DFT results

Within r2SCAN+rVV10, C6H5ClIN (space group P212121) is found to have an electric field gradient Vzz at N of -8.33 ×10²¹ V/m², an asymmetry parameter of the electric field gradient at N of 0.31, a size of the N NMR quadrupolar coupling CQ of 4.12 MHz, a N NQR frequency ν_NQR (highest line) of 3.41 MHz, an electric field gradient Vzz at I of 108 ×10²¹ V/m² and an asymmetry parameter of the electric field gradient at I of 0.05. Within DFT-r2SCAN, tetragonal BiNNiSr2 (space group P4/mmm, no. 123) is found to have a bulk modulus B of 63 GPa. Y2Pt4InAl (space group P-3m1) was studied in DFT-r2SCAN, where its N(EF) equals 0.50 per eV per atom. Within DFT-r2SCAN, V6ZnAl (space group Amm2) is found to have a ρλ product along the least favorable axis of 28.9 ×10⁻¹⁶ Ω m². Within DFT-r2SCAN, tetragonal AuFeO4 (space group I41md, no. 109) is found to have an antiferromagnetic-to-paramagnetic transition temperature of 406 K, a MFA critical temperature Tc of 591 K, a paramagnetic Curie temperature θp of -589 K, a magnon bandwidth of 68 meV, a max. magnon speed of 27 km s⁻¹ and a lowest magnon propagation speed of 21 km s⁻¹. Within r2SCAN with spin–orbit coupling, trigonal Cr2HgO7 (space group P32, no. 145) is found to have a valence-band spin splitting Δv of 0.00 meV, a valence-band spin-splitting coefficient α of 0.06 eV Å and a conduction band spin-splitting energy of 4 meV. CsYSe3O8 (space group P-1) was studied in DFT-r2SCAN, where its non-SOC r2SCAN band gap equals 4.24 eV. tetragonal MgPt4Sc5 (space group P4/mmm, no. 123) was studied in DFT-r2SCAN, where its interband contribution to ε2 at 3 eV equals 4.9 and its interband contribution to ε2 at 5 eV equals 15.